First-principles data

| Formula | Symmetry | Functional | Remark | Result | experimental value |
|---|---|---|---|---|---|
| triclinic BeZnPb₂Sb₂As₂ | P1 | PET-MAD-S 1.6 (machine-learned potential) | - | ΘD (elastic) 213.1 K | - |
| zinc-blende AlP | F-43m | PET-MAD-S 1.6 (machine-learned potential) | - | Tr(κL)/3 at room temperature 117.7 W/(m·K); orientation-averaged phonon thermal conductivity at room temperature for isotopically pure material 117.7 W/(m·K) | thermal conductivity 92 W/(m K) (sphalerite, 300 K) |
| Zn5SSe3Te | R3m | PBEsol | - | E_f -0.38 eV/atom | - |
| tetragonal LaMo₂Ga₂C | P4/mmm | HSE12s | without LO-TO splitting | ω_max(Γ) 614 cm-1 | - |
| hexagonal Fe₃GaPb₂ | P6/mmm | HSE12 | - | calculated E_gap 0.00 eV | - |
| trigonal Eu₃Bi₂ | P-3m1 | PBEsol+U | - | N(E) within ~0.2 eV of EF 0.037 states/eV per atom; spin polarisation in the vicinity of the Fermi level 52.24 %; maximum local spin moment 6.759 μ_B | - |
| O1-nickel dioxide | - | vdW-DF3-opt1 | doubtful: it relaxed to a cell whose proportions differ from the given one's by over 8% | softest optical mode frequency at q = 0 (negative if unstable) 498.5 cm-1 | - |
| zircon-type lutetium orthovanadate | - | r2SCAN | - | softest optical mode frequency at q = 0 (negative if unstable) 96.96 cm-1; average high-frequency dielectric constant 4.143; directionally averaged long-wavelength refractive index 2.035; birefringence n∥ − n⊥ relative to the optic axis 0.179 | - |